{"formula": "VMoTeSe3", "sg": "P3m1", "xc": "r²SCAN+rVV10", "rigidity modulus [GPa]": 27.9, "modulus of elasticity [GPa]": 69.2, "Poisson's ratio": 0.24, "mass density [g/cc]": 6.50, "bulk modulus B [GPa]": 37.2, "universal elastic anisotropy index": 3.2}
{"formula": "PuZn₂", "sg": "Fd-3m", "xc": "r2SCAN", "electric field gradient Vzz at Zn [×10²¹ V/m²]": 2.89, "ηQ(Zn)": 0.23, "magnitude of the Zn quadrupole coupling constant [MHz]": 8.53, "highest-frequency Zn NQR line [MHz]": 2.53}
{"formula": "Hf₂FeCoIr₂Ga₂", "sg": "P-4m2", "xc": "r2SCAN", "net magnetic moment μ [μ_B/atom]": 0.00}
{"formula": "Ca₂Au₄Ga₃Ge", "sg": "P-4m2", "xc": "r2SCAN", "average Ca Bader charge [e]": 1.47, "average Au Bader charge [e]": -1.04, "average Ga Bader charge [e]": 0.38, "average Ge Bader charge [e]": 0.09}
{"formula": "C₁₀H₁₈BF₃NO₃PS", "sg": "P-1", "xc": "r²SCAN + spin-orbit coupling", "hole-band spin splitting [meV]": 0.00, "linear-in-k valence-band spin-splitting parameter [eV Å]": 0.00, "energy separation of the spin-split conduction bands [meV]": 0.00, "spin-splitting parameter α of the conduction band [eV Å]": 0.00}
{"formula": "Rb₂BePo₂", "sg": "Ibam", "xc": "r²SCAN shifted to the HSE06 gap + spin-orbit coupling", "theoretical E_onset − Eg [eV]": 0.09, "optical absorption edge at 10 μm⁻¹ (direct transitions only) [eV]": 2.78, "coefficient of direct absorption for 589 nm light [per μm]": 3.0, "ideal solar cell efficiency for a 0.5 μm thick absorber with direct absorption only [%]": 25.2}
{"formula": "LaCu₅Si₃", "sg": "Cmcm", "xc": "r2SCAN", "Re εr at 633 nm wavelength": -0.57, "imaginary part of the dielectric function at 633 nm": 19}
{"formula": "La₂ZnAl", "sg": "Fm-3m", "xc": "r2SCAN", "interband contribution to ε2 at 3 eV": 9.9, "interband contribution to ε2 at 5 eV": 5.0}